Computed values

Task: estimate the RPBE result for P segregant at the Ta-terminated Cu(111)/WC-type TaN(0001) coincidence interface (Γ = 1/0.66 atoms/nm², 4:3 interface supercell, twisted by 30°, TaN lattice strained -0.6% and -0.6%) (remark: not checked against measurements; an idealized interface, with no sites tried inside the TaN).
Answer: segregation energy at the preferred site with respect to the substitutional position in bulk Cu (negative = exothermic) -0.76 eV

Q: What does HSE06 on r²SCAN geometries give for a Zn atom (bonded to 4 O; 2.57 Å from the defect) at interstitial H (charge +1; as a hydroxyl; nearest metals Zn at 2.5 Å, In at 2.6 Å, Zn at 2.6 Å, In at 2.8 Å and In at 3.0 Å) in low-density amorphous InGaZnO<sub>4</sub> (4.75 g/cm³) (remark: such values missed their lab check; a learned potential made the glass)?
A: The ⁶⁷Zn quadrupolar coupling constant C_Q is -24.1 MHz.

Q: What does a collision-limit estimate on ωB97M-V//PBE0-D3(BJ) give for the gas-phase reaction CoI3 → CoI2 + I (remark: not checked against measurements; spin-contaminated; a ground state's spin is unsure; spin-orbit coupling is treated only roughly; the program warned about an electronic state)?
A: The log10 of the upper limit to the high-pressure-limit rate constant (s⁻¹) at 200 °C is 7.5, the log10 of the upper limit to the high-pressure-limit rate constant (s⁻¹) at 300 °C is 8.8 and the log10 of the upper limit to the high-pressure-limit rate constant (s⁻¹) at 400 °C is 9.8.

Q: What does transition-state theory on optB88-vdW//r²SCAN+rVV10 give for isopropanol adsorbed on Ru(0001) (clean surface) (1.01 nm² surface unit cell, gas-phase pressure of 10 Pa) (remark: not checked against measurements)?
A: The lg θ<sub>eq</sub> for molecular adsorption at 250 °C, with no reactions considered is -3.8.

Q: What does HSE06-D3(BJ)//r²SCAN+rVV10 give for the ligand transfer O* + TiF4 → O-TiF3* + F*, which hands F to a top Hf atom (originally bonded to 6 O) on bare monoclinic HfO2(-111) (1.31 nm² cell) (remark: not checked against measurements)?
A: The ΔE<sub>ads</sub> before reaction (negative if bound) is -2.98 eV, the ΔE<sub>rxn</sub> (separated reactants → product) is -2.81 eV and the best-site reaction energy, ΔE<sub>r</sub>, with the separated reactants as the zero of energy is -2.86 eV.

Q: What does PBE0-D3(BJ)//ωB97X-D3(BJ) give for the MoF<sub>2</sub>Cl<sub>3</sub> + Cl⁻ channel of DEA to gaseous MoF<sub>2</sub>Cl<sub>4</sub> (remark: not checked against measurements)?
A: The thermochemical threshold E<sub>th</sub>(0 K) is -2.05 eV.

Task: estimate the r²SCAN + transition-state theory with r²SCAN vibrations result for OsAl (space group Pm-3m) (at stoichiometry) (remark: this method missed its lab check on diffusion in compounds; uses lower magnetic states in which it wasn't relaxed; a lower path may exist).
Answer: diffusion activation energy Q of Os for net transport, not tracer diffusion, at 300 °C 4.35 eV, log10 of the mass-transport (non-tracer) diffusion coefficient of Os in cm²/s at 100 °C -60.2, log10 of the mass-transport (non-tracer) diffusion coefficient of Os in cm²/s at 300 °C -39.7, log10 of the mass-transport (non-tracer) diffusion coefficient of Os in cm²/s at 400 °C -34.0, Arrhenius prefactor of the net-transport (non-tracer) diffusivity of Os 0.04 cm²/s and diffusion activation volume of Os, net mass transport rather than tracer 1.12 atomic volumes

Task: estimate the r²SCAN-D4//ωB97X-D3(BJ) result for gas-phase dissociative attachment (e + ReO<sub>2</sub>(OH) → OH⁻ + ReO<sub>2</sub>) (remark: not checked against measurements).
Answer: thermochemical threshold E<sub>th</sub>(0 K) 3.56 eV

Q: What does PBE0-D3(BJ)//ωB97X-D3(BJ) give for the gas-phase dissociative electron attachment e⁻ + WO2(OiPr)2 → WO2(OiPr)⁻ + OiPr (remark: not checked against measurements)?
A: The thermochemical threshold E<sub>th</sub>(0 K) is 2.77 eV.

Q: What does rev-vdW-DF2 give for CH3C(O)CHCHCHCH adsorbed on Rh(111)?
A: The minimum adsorbate–surface C–Rh distance is 2.04 Å, the minimum adsorbate–surface O–Rh distance is 2.19 Å, the longest carbon-carbon bond length in the adsorbate is 1.51 Å and the intramolecular C–O bond length of the adsorbed species is 1.35 Å.

Q: What does rev-vdW-DF2 give for *CFCOH → *CFCO + *H over Cu(111) (remark: not checked against measurements)?
A: The surface reaction energy ΔE, each adsorbate in its own cell is 0.42 eV.

Q: What does r²SCAN-D4//ωB97X-D3(BJ) give for the gas-phase ion-pair formation e⁻ + ZrCl2I → ZrCl2⁺ + I⁻ + e⁻ (remark: not checked against measurements)?
A: The thermochemical threshold E<sub>th</sub>(0 K) is 8.00 eV.

Task: estimate the r2SCAN result for copper on the Ru sublattice at the Σ3 (112)[1-10] symmetric tilt grain boundary in RuAl with the CsCl structure (2.29 at/nm² of solute).
Answer: smallest distance between an copper atom and any aluminum atom 2.58 Å, smallest distance between an copper atom and any ruthenium atom 2.60 Å, Bader-analysis charge state of the copper solute (negative = electrons gained) -0.55 e and expansion normal to the boundary relative to the clean boundary -0.02 Å

Task: estimate the HSE06 on r²SCAN geometries result for heavily yttrium-doped ZnO (P63mc, 6.25% of the zinc replaced, 2.6×10²¹ dopant atoms/cm³) (regularly spaced neutral dopants, constrained to the pristine r2SCAN cell, no SO coupling) (remark: not checked against measurements).
Answer: doping-induced shift of the lowest sublevel of the split valence band edge -0.611 eV, VBM spectral weight (lowest split component) 7 %, energy shift upon doping of the second-lowest component of the split valence band maximum -0.019 eV and spectral weight (SW) of the second lowest of the levels split from the top of the valence band 77 %

Q: What does vdW-DF2 give for BF<sub>3</sub> adsorbed on the bare (110) facet of Ta (adsorbed as the whole molecule, 0.81 per square nanometre) (remark: the same calculation in r2SCAN+rVV10 missed its lab check)?
A: The E<sub>ads</sub> (negative for stable adsorption) is -0.44 eV.

Task: estimate the PBE0-D3(BJ)//ωB97X-D3(BJ) result for the gas-phase dissociative electron attachment e⁻ + SnHEt → SnH⁻ + C2H5 (remark: not checked against measurements).
Answer: thermochemical threshold E<sub>th</sub>(0 K) 0.83 eV

Task: estimate the HSE06 result for a carbon-on-oxygen substitution in monoclinic Ga<sub>2</sub>O<sub>3</sub> (3-fold Ga-coordinated O site, mean distance 1.87 Å, total magnetic moment 1 μB for q = +1 and 0 μB for q = 0) (remark: one charge is never the lowest (negative U); such values missed their lab check).
Answer: luminescence band width at 0 K for capture of an electron by the defect with charge +1 0.63 eV

Task: estimate the HSE06 result for a titanium-on-silicon substitution in β-Si<sub>3</sub>N<sub>4</sub> (charge -2, spin 1, about Cs symmetry, nucleus: Si with 4 N at 1.65 to 1.77 Å, 2.82 Å from the atom with the most spin) (remark: the isotropic part lacks core polarization).
Answer: weakest principal silicon-29 hyperfine coupling -7.54 MHz, ²⁹Si hyperfine parameter A<sub>2</sub> (principal values ordered by magnitude) -8.03 MHz and ²⁹Si A-tensor eigenvalue of greatest magnitude -9.42 MHz

Q: What does HSE06 give for an O vacancy in amorphous In-Ga-Zn oxide (In:Ga:Zn = 5:1:3) (mean over 3 sites with 4 In around the O site) (remark: a learned potential made the glass; probably too shallow; leaves out levels buried in the valence band; some of its traps are shallow in r2SCAN, and may ionise in a larger cell)?
A: The occupied defect-state KS energy minus CBM energy, charge 0 is -0.87 eV.

Q: What does r2SCAN give for an O atom (bonded to 1 In and 3 Zn; 3.35 Å from the defect) at interstitial H (charge -1; as a hydroxyl; nearest metals In at 2.3 Å, Zn at 2.4 Å, Zn at 2.5 Å, Zn at 2.5 Å and Zn at 2.6 Å) in amorphous indium-zinc oxide (1:5 In:Zn) (remark: not checked against measurements; a learned potential made the glass; metals trap two of the electrons, and in HSE06 such forms are almost never as stable as charge +1; without the cell's charged background, about 0.2 eV higher per unit of positive charge; with the core hole its sign may differ)?
A: The initial-state ΔBE(O 1s) vs. the O mean in the defect-free film is -0.50 eV and the O 1s BE shift (initial state only, same atom, defective minus pristine) is 0.06 eV.

Task: estimate the B2GP-PLYP-D3(BJ)//ωB97X-D3(BJ) result for the gas-phase dissociative electron attachment e⁻ + RuEt(CO)2 → RuEt(CO)⁻ + CO (remark: not checked against measurements; a ground state's spin is unsure).
Answer: thermochemical threshold E<sub>th</sub>(0 K) 0.67 eV

Task: estimate the RPBE//rev-vdW-DF2 result for the elementary step MoCl<sub>5</sub>* + Al* → MoCl<sub>4</sub>* + AlCl* on Mo(321) (remark: the barrier may be far too high, as the path may not begin at the reactant's lowest pose).
Answer: activation energy relative to the separately adsorbed reactants 0.64 eV

Q: What does transition-state theory on r²SCAN+rVV10 give for PCl3 adsorbed on a-SiO<sub>2</sub> with an OH site density of 4.1 sites/nm² (1.45 nm² surface unit cell, gas-phase pressure of 10 Pa) (remark: not checked against measurements; one patch of a glass that a learned potential made; the slab has a lower form)?
A: The lg θ<sub>eq</sub> for molecular adsorption at 250 °C, with no reactions considered is -6.7.

Task: estimate the PBE0-D3(BJ)//ωB97X-D3(BJ) result for the gas-phase dissociative ionization e⁻ + Hf(NMe2)3(OH) → Hf(NMe2)2(OH)⁺ + NMe2 + 2 e⁻ (remark: not checked against measurements).
Answer: thermochemical threshold E<sub>th</sub>(0 K) 9.48 eV